Calculated properties

Q: What does DFT-r2SCAN give for tetragonal Mn5SiB2 (I4/mcm, tetragonal)?
A: The relative volume increase due to zero-point motion is 0.87 % of volume, the 300 K volume is 10.28 A^3/atom, the density at 300 K is 6.55 g cm⁻³, the bulk modulus K_0 in the static approximation is 158 GPa, the volumetric elastic modulus at 0 K is 149 GPa and the volumetric elastic modulus at 300 K is 142 GPa.

Task: estimate the r²SCAN and r²SCAN+rVV10 result for orthorhombic Sr2ZnSbP (Cmc2_1, orthorhombic).
Answer: wavenumber of the highest-lying longitudinal polar phonon 332 1/cm

Task: estimate the r²SCAN + SOC result for holes in WSb2O6 (P-1).
Answer: thermoelectric power at 300 K and a carrier density of 1e+18 cm⁻³ 622 μV/K, thermoelectric power at 300 K and a carrier density of 1e+19 cm⁻³ 424 μV/K, thermoelectric power at 300 K and a carrier density of 1e+20 cm⁻³ 231 μV/K and thermoelectric power at 300 K and a carrier density of 1e+21 cm⁻³ 75 μV/K

Q: What does DFT-r2SCAN give for Sr2FeCrAsO3 (P4/nmm) (at 300 K)?
A: The κ_ph is 5.8 W/m-K, the isotopically pure κ_ph is 5.8 W/m-K, the lattice thermal conductivity at a grain size of 100 nm is 3.8 W/m-K, the lattice thermal diffusivity α_L is 2.5 mm²/s, the isochoric volumetric heat capacity is 2.32 MJ/(m³ K) and the heat-capacity-weighted anharmonic linewidth (% of frequency) is 1.7.

Task: estimate the HSE06 + SOC result for electrons as charge carriers in monoclinic LaCuS2 (P2_1/c, monoclinic).
Answer: highest power factor normalised by the relaxation time at 300 K 5.9 ×10¹⁰ W/(m K² s), highest power factor normalised by the relaxation time at 600 K 19 ×10¹⁰ W/(m K² s) and highest power factor normalised by the relaxation time at 900 K 32 ×10¹⁰ W/(m K² s)

Q: What does DFT-PBEsol give for Ti3P-type Ta3Si?
A: The electron-phonon coupling strength is 0.35, the relative contribution of the three lowest phonon branches to λ is 8 %, the superconducting critical temperature T_c is 0.00 K, the anisotropic superconducting transition temperature is 0.11 K, the γ (with electron-phonon mass enhancement) is 7.1 mJ/(K² mol of formula units) and the electronic density of states N(E_F) for both spin directions is 0.55 per eV per atom.
In the lab, Ta3Si (A15, Pm-3n) shows a superconducting temperature of 8.6 K (made by explosive compression).

Task: estimate the HSE06 + SOC result for electrons as charge carriers in hexagonal NaPO3NH3 (sodium hydrogen phosphoramidate) (P6_3, hexagonal).
Answer: thermoelectric power at 600 K and a carrier density of 1e+18 cm⁻³ -495 μV/K, thermoelectric power at 600 K and a carrier density of 1e+19 cm⁻³ -300 μV/K and thermoelectric power at 600 K and a carrier density of 1e+20 cm⁻³ -125 μV/K

Task: estimate the r²SCAN+rVV10 result for rhombohedral MgAl2Se4 (R-3m, rhombohedral) (at a temperature of 300 K).
Answer: median group velocity of heat-carrying phonons along the direction of lowest thermal conductivity 1.7 km/s and median lifetime of the phonons responsible for heat conduction along the hardest heat-flow direction 100 ps